Crystal & Case & Theory & Remark & E(pre-reaction complex) − E(surface) − E(gas-phase reactant) [eV] \\
\hline
α-cristobalite SiO$_2$(101) surface with 4.9 single silanol groups/nm² & reaction O-W(NtBu)2(NMe2)* + H → O-W(NtBu)2* + HNMe2 (ligand's removal by a hydrogen atom; following O-H* + W(NtBu)2(NMe2)2 → O-W(NtBu)2(NMe2)* + HNMe2; the grafted W is bonded to one O of the surface), 1.63 nm² supercell & RPBE//r2SCAN+rVV10 & not checked against measurements; the surface has already gained unpaired spins & -0.42 \\